crystal, system, functional, remark, NQCC of ⁶¹Ni [MHz]
AlN, "Ni substitutional on Al, charge 0, spin 3/2, about C3v symmetry, nucleus: Ni with 4 N at 1.93 to 1.95 Å, part of the defect and with the most spin", PBEsol on HSE06 geometries, not checked against measurements, -4.63